Computed values

| Crystal | Case | Theory | Remark | Lower bound on the uptake rate on Cu(111) relative to that on SiOCH at 150 °C, as log10 | Upper limit of log10(R_Cu(111)/R_SiOCH) for uptake at 150 °C |
|---|---|---|---|---|---|
| Cu(111) (bare) versus SiOCH, represented by methylated amorphous SiO₂ with 2.8 Si–CH₃ and 1.4 OH per nm² | initial uptake of (2,4-dimethylpentadienyl)(ethylcyclopentadienyl)ruthenium after the inhibitor bis(dimethylamino)dimethylsilane (100 Pa; a layer with a one-molecule gap in each cell wherever it stays, which leaves SiOCH with none), precursor at 10 Pa | transition-state theory on rev-vdW-DF2//r2SCAN+rVV10 (no better than guessing on published processes) | this method missed its lab check on sticking probabilities; first steps on ideal surfaces, not a film's selectivity; one patch of a glass that a learned potential made; the limits are for a further step that takes 1 s or no time; the slab may have a lower form; this approach missed its lab check on selectivity; uptake on Cu(111) may be too high; uptake on SiOCH may be too low | 4.3 | 5.8 |